zirconium diantimonide in I4/mcm, no. 140 was studied in MS-B86bl, where its theoretical band gap equals 0.00 eV.

Within LDA (VWN), H<sub>4</sub>NF in P-43m, no. 215 is found to have a theoretical band gap of 6.36 eV.